Simulation summary

A free-standing 2D crystal of triclinic Re2S3Se [P-1, #2] (1-layer slab) was studied in MACE-MPA-0+D3(BJ) (machine-learned potential), where its formation energy equals -0.50 eV atom⁻¹.
Within vdW-DF, triclinic TaVO5 [P-1, #2] (remark: doubtful: it includes the strain energy of another functional's geometry) is found to have a formation energy of -2.83 eV atom⁻¹.
Ti3ZnN [P63/mmc] was studied in r2SCAN meta-GGA, where its formation energy equals -0.91 eV atom⁻¹.
BaY4In5 [P4/mmm] was studied in PET-MAD-S 1.6 (machine-learned potential), where its formation energy equals -0.61 eV atom⁻¹.
Within optPBE-vdW, tetragonal HfZr4C4 [I4/m, #87] (remark: doubtful: it includes the strain energy of another functional's geometry) is found to have a formation energy of -0.93 eV atom⁻¹.
cubic LiTaIrAl [F-43m, #216] was studied in DFT-LDA (remark: doubtful: it includes the strain energy of another functional's geometry), where its formation energy equals -0.69 eV atom⁻¹.
Within r2SCAN meta-GGA, cubic V3Ir [Fm-3m, #225] is found to have a formation energy of -0.48 eV atom⁻¹.
Within PET-OMat-S (machine-learned potential), rhombohedral TaW2Mo2 [R-3m, #166] is found to have a formation energy of -0.07 eV atom⁻¹.
rhombohedral Ag2TeI6 [R-3, #148] was studied in r²SCAN+D3(BJ), where its formation energy equals -0.44 eV atom⁻¹.
tetragonal Y2CoZn [P4/mmm, #123] was studied in HSE06 hybrid DFT (remark: doubtful: it includes the strain energy of another functional's geometry), where its formation energy equals -0.35 eV atom⁻¹.
tetragonal RuRh2Pt [P4mm, #99] was studied in MACE-MPA-0 (machine-learned potential), where its formation energy equals 0.01 eV atom⁻¹.
ZrSSe [Cm] was studied in rev-vdW-DF2, where its formation energy equals -1.54 eV atom⁻¹.